DFT results

crystal; system; theory; remark; result
one H2O molecule on free-standing monolayer h-BN with a ten-atom hole (two fused rings) whose 8 rim atoms each carry one H; the relaxed defect's two sides differ, and one is called the upper; r²SCAN+rVV10; "r2SCAN+rVV10 missed its lab check on the few such cases measured; the molecule can also react with the sheet; only a gas that has settled in a well meets a barrier"; transition-state energy E_TS for crossing the membrane, relative to the free gas -0.279 eV
single Cl₂ molecule on suspended graphene with a one-ring hexavacancy whose 6 edge carbons are substituted by oxygen; -; RPBE-D3(0) on r²SCAN+rVV10 geometries; "r2SCAN+rVV10 missed its lab check on the few such cases measured; some fragments have no bond to the sheet; one such state, which may not be the lowest"; energy relative to the free gas (dissociated) 0.25 eV